{"compound": "α-Al2O3", "space_group": "R-3c", "system": "Ca on Al's site next to interstitial H, charge -1, spin 1/2, about C1 symmetry, nucleus: O with 4 Al at 1.86 to 1.98 Å and 1 H at 2.06 Å, 2.06 Å from the atom with the most spin, the lower in isotropic coupling's size of 2 such", "method": "PBEsol on HSE06 geometries", "remark": "this charge is never the stable one", "isotropic ¹⁷O hyperfine coupling a [MHz]": -35.1, "axial ¹⁷O hyperfine coupling b (A∥ = a + 2b) [MHz]": -8.96, "quadrupole coupling eQVzz/h of ¹⁷O [MHz]": 2.18, "net spin on the atom (in its Voronoi cell) [electrons]": 0.052}
{"compound": "monoclinic ZrO2", "system": "defect pair of an O self-interstitial and a Nb atom occupying a Zr lattice site (O_i–Nb_Zr), charge 0, spin 1/2, about C1 symmetry, nucleus: O with 2 O at 2.03 to 2.31 Å and 3 Zr at 2.12 to 2.36 Å, part of the defect and with the most spin", "method": "PBEsol on HSE06 geometries", "remark": "this charge is never the stable one", "isotropic ¹⁷O hyperfine coupling a [MHz]": -38.5, "axial ¹⁷O hyperfine coupling b (A∥ = a + 2b) [MHz]": -82.3, "quadrupole coupling eQVzz/h of ¹⁷O [MHz]": -6.78, "net spin on the atom (in its Voronoi cell) [electrons]": 0.522}
{"compound": "HfO2", "space_group": "Pca21", "system": "La on Hf's site next to Si on Hf's site, charge 0, spin 1/2, about C1 symmetry, nucleus: O with 3 Hf at 2.06 to 2.12 Å, 2.56 Å from the atom with the most spin", "method": "PBEsol on HSE06 geometries", "remark": "a lower, rearranged state exists; the electron may be partly the host's own", "isotropic ¹⁷O hyperfine coupling a [MHz]": -6.39, "axial ¹⁷O hyperfine coupling b (A∥ = a + 2b) [MHz]": -12.6, "quadrupole coupling eQVzz/h of ¹⁷O [MHz]": 1.13, "net spin on the atom (in its Voronoi cell) [electrons]": 0.079}
{"compound": "HfZrO4", "space_group": "Pc", "system": "defect pair of a N atom occupying an O lattice site and a Ga atom occupying a Hf lattice site (N_O–Ga_Hf), polar orthorhombic phase, Hf and Zr in alternate (001) planes, charge +1, spin 1/2, on the O site with 2 Hf and 1 Zr at a mean 2.11 Å, about C1 symmetry, nucleus: O with 2 Zr at 1.97 to 2.04 Å, 2.79 Å from the atom with the most spin", "method": "PBEsol on HSE06 geometries", "isotropic ¹⁷O hyperfine coupling a [MHz]": -5.13, "axial ¹⁷O hyperfine coupling b (A∥ = a + 2b) [MHz]": -4.02, "quadrupole coupling eQVzz/h of ¹⁷O [MHz]": -1.23, "net spin on the atom (in its Voronoi cell) [electrons]": 0.025}